First-principles data

| crystal | space group | functional | result |
|---|---|---|---|
| CsAuSiSe3 | C2/m | r²SCAN+rVV10 | hole effective mass along b 0.71 m₀; hole effective mass at 13° from the a axis 0.87 m₀; hole mass 13° off the ab-plane normal 1.7 m₀ |
| trigonal Ac2O2(CN2) | P-3m1 | r2SCAN | hole eff. mass (ab plane) 13 m₀; effective mass of holes in the c direction 0.66 m₀ |
| tetragonal AgCuIn10S16 | P-4m2 | r2SCAN | hole eff. mass (ab plane) 1.4 m₀; effective mass of holes in the c direction 12 m₀ |
| rhombohedral Na2TlBiCl6 | R3 | r²SCAN+rVV10 | hole eff. mass (ab plane) 1.7 m₀; effective mass of holes in the c direction 2.5 m₀ |
| orthorhombic ordered NaAuSe0.5S0.5 | Amm2 | r2SCAN | effective mass of holes in the c direction 0.57 m₀; hole effective mass along a 0.77 m₀; hole effective mass along b 1.7 m₀ |
| BaVF6 | C2/m | r²SCAN+U | hole mass 3° off [101] 15 m₀; hole mass 20° off [10−1] 18 m₀; hole effective mass along b 25 m₀ |
| trigonal RbCoSbF6 | P3 | r²SCAN+U | hole eff. mass (ab plane) 3.1 m₀ |
| rhombohedral FrRbBr2 | R-3m | r²SCAN+rVV10 | hole eff. mass (ab plane) 4.1 m₀; effective mass of holes in the c direction 3.6 m₀ |
| monoclinic IrSe2F | C2/m | r2SCAN | hole mass 5° off [10−1] 0.35 m₀; hole effective mass along b 0.62 m₀; hole mass 14° off [101] 2.9 m₀ |
| triclinic C12H12CdN12 | P-1 | r²SCAN+rVV10 | effective hole mass along a direction 2 degrees from the crystallographic b axis 8.8 m₀ |
| monoclinic ordered Rb0.4K0.6Br | C2/m | r²SCAN+rVV10 | hole mass 17° off the ab-plane normal 2.4 m₀; hole effective mass at 17° from the a axis 6.8 m₀; hole effective mass along b 12 m₀ |
| tetragonal La3GdO4Br4 | P4mm | r2SCAN | hole eff. mass (ab plane) 3.2 m₀; effective mass of holes in the c direction 2.9 m₀ |
| orthorhombic Ag2ZnBr2Cl2 | Pmn21 | r²SCAN+rVV10 | hole effective mass along a 2.2 m₀; hole effective mass along b 4.1 m₀; effective mass of holes in the c direction 8.7 m₀ |
| monoclinic K2ScNpS4 | P2/m | r²SCAN+rVV10 | hole effective mass along b 0.18 m₀; hole effective mass at 4° from the a axis 1.2 m₀; hole mass 4° off the ab-plane normal 8.9 m₀ |
| tetragonal RbCuMnSe2 | I-4m2 | r2SCAN | hole eff. mass (ab plane) 0.81 m₀ |
| monoclinic AgSb2O6 | C2/m | r2SCAN | hole mass 29° off the c-axis 0.78 m₀; hole effective mass along b 1.0 m₀ |
| VCl4 | P-1 | r²SCAN+U+rVV10 | hole mass 17° off [1−10] 4.6 m₀; hole mass 25° off [10−1] 9.8 m₀; hole mass 13° off [111] 17 m₀ |
| Sr8As5I | I-4 | r²SCAN+rVV10 | hole eff. mass (ab plane) 0.79 m₀; effective mass of holes in the c direction 0.96 m₀ |
| orthorhombic Mg2InNbN4 | Pmn21 | r2SCAN | hole effective mass along a 2.1 m₀; effective mass of holes in the c direction 2.9 m₀; hole effective mass along b 5.0 m₀ |
| CuAl5Se8 | C2 | r2SCAN | hole effective mass along a 0.78 m₀; hole effective mass along b 3.5 m₀; effective mass of holes in the c direction 4.2 m₀ |
| rhombohedral MgNiTi2O6 | R3 | r²SCAN+U | hole eff. mass (ab plane) 8.1 m₀; effective mass of holes in the c direction 11 m₀ |
| monoclinic W2(PO4)3 | P21/c | r²SCAN+U | hole effective mass along b 5.2 m₀; hole effective mass perpendicular to the ab plane 32 m₀ |
| K2NiPuO6 | I4/mmm | r²SCAN+U | hole eff. mass (ab plane) 1.2 m₀ |
| CsKCuSb | Cmcm | r²SCAN+rVV10 | effective mass of holes in the c direction 0.62 m₀; hole effective mass along a 0.71 m₀; hole effective mass along b 1.4 m₀ |
| monoclinic Na4MgGe2S6 | C2 | r2SCAN | valence-band hole effective mass at an angle of 4° to the reciprocal axis a* 0.86 m₀; hole effective mass along b 2.6 m₀; hole mass 4° off the c-axis 8.6 m₀ |
| orthorhombic C2H5ClZn | Pbca | r²SCAN+rVV10 | hole effective mass along b 5.0 m₀; effective mass of holes in the c direction 11 m₀; hole effective mass along a 24 m₀ |
| monoclinic Sr2CaUN4 | P2/m | r2SCAN | effective hole mass mh parallel to [10−1] 0.75 m₀; hole effective mass along b 1.4 m₀; hole mass 3° off [101] 2.1 m₀ |
| C22H28Br2N4O2PtS2 | P-1 | r²SCAN+rVV10 | effective mass of holes in the c direction 2.7 m₀ |
| monoclinic trisodium niobate | P2/c | r2SCAN | hole mass 8° off the ab-plane normal 2.6 m₀; hole effective mass at 8° from the a axis 3.9 m₀ |
| Co3Mn3Ti2O16 | Cm | r²SCAN+U | hole mass 6° off [101] 8.6 m₀; hole effective mass along b 31 m₀ |
| monoclinic Sn3Te2I2 | C2/m | r²SCAN+rVV10 | hole effective mass along b 0.075 m₀; hole effective mass at 3° from the a axis 0.30 m₀; hole mass 3° off the ab-plane normal 2.5 m₀ |
| rhombohedral RbLi2InCl6 | R-3 | r²SCAN+rVV10 | hole eff. mass (ab plane) 1.6 m₀ |